First-principles data

With AM05, we obtain for SrAu3Ni2 [P6/mmm, #191] a net spin moment of 0.03 μ_B/atom. With DFT (PBEsol), we obtain for Mn2C [I4/mcm, #140] a net spin moment of 0.18 μ_B/atom. Calculations on VReFe4 [F-43m, #216] with SCAN (remark: doubtful) yield a net spin moment of 1.39 μ_B/atom. With r2SCAN meta-GGA, we obtain for FeNi3 [I4/mmm, #139] a net spin moment of 1.29 μ_B/atom. Experiment gives Fe0.25Ni0.75 (Pm-3m) a saturation moment per atom of 1.22 μB (single crystal, 300 K, atomically ordered, volume magnetization). Calculations on KNiAu3C6N6 [P312, #149] with HSE06 hybrid DFT yield a net spin moment of 0.12 μ_B/atom. With DFT (PBEsol), we obtain for CoGa2S4 [I-4, #82] (uud spin arrangement) a net spin moment of 0.14 μ_B/atom. With r2SCAN meta-GGA, we obtain for Cs2CoH4 [I4/mmm, #139] a net spin moment of 0.14 μ_B/atom. Calculations on CuCo3Al2 [P4/mmm, #123] (in the TiCo3Al2 lattice) with DFT (PBEsol) yield a net spin moment of 0.19 μ_B/atom. With LDA (VWN), we obtain for CoNiAl [I4mm, #107] a net spin moment of 0.20 μ_B/atom. With SCAN+rVV10, we obtain for ScAgCu2F8 [I-4, #82] (under biaxial strain of +2.4% in the (001) plane) a net spin moment of 0.17 μ_B/atom. Calculations on SrBiFeTiO6 [R3, #146] with MS2 (remark: not the ground state) yield a net spin moment of 0.10 μ_B/atom. Calculations on Ca3CoO [Pm-3m, #221] (magnetic ordering: 120° spiral) with DFT (PBEsol) yield a net spin moment of 0.00 μ_B/atom. Calculations on L10-ordered FeAu with DFT-LDA yield a net spin moment of 1.39 μ_B/atom. Calculations on Gd2MoO2 [I4/mmm, #139] (under uniaxial strain of +2% in the [001] direction, other dimensions fixed) with r²SCAN-L yield a net spin moment of 3.58 μ_B/atom. Calculations on FePdNi [Ama2, #40] with DFT (PBEsol) yield a net spin moment of 1.26 μ_B/atom. Calculations on Sc2CrAuC [Cmmm] (spins up-up-down) with HSE06 hybrid DFT (remark: doubtful) yield a net spin moment of 0.14 μ_B/atom.